Calculated properties

strontium indium oxide (Sr2In2O5) in C2/m, monoclinic, Mn on the In site (Mn_In); r2SCAN with HSE06 band edges (remark: further charges may be stable); (2+/+) defect level above the top of the valence band: 0.82 eV
bridgmanite (MgSiO3) in Pnma, orthorhombic, interstitial Mg (Mg_i); hybrid DFT (HSE06) (remark: further charges may be stable); (2+/0) defect level above the top of the valence band: 4.43 eV; (2+/0) defect level below the bottom of the conduction band: 3.50 eV
PbUO4 in Pbcm, Pb on U's site; r2SCAN with HSE06 band edges; (2+/2−) defect level above the top of the valence band: 0.38 eV
TlLuTe2 in R-3m, Pb on Tl's site; hybrid DFT (HSE06) (remark: further charges may be stable); (+/0) defect level above the top of the valence band: 0.74 eV; (+/0) defect level below the bottom of the conduction band: 0.22 eV